Computed values

compound; case; theory; remark; maximum zone-center phonon frequency (no LO-TO splitting) [cm⁻¹]
SnPtS₄; sheet; PET-OMat-S (machine-learned potential); without LO-TO splitting; 329